optB86b-vdW gives a heterobilayer with PtS2 on top of polar CuBiP2S6 (√3×√3/1×1 supercell, twist angle 30°, polar layer strained to match, its polarization pointing away from PtS2, which is on its Cu-free side) (remark: not checked against measurements) an E_CBM(PtS2) − E_vac(below the polar layer) of -4.282 eV.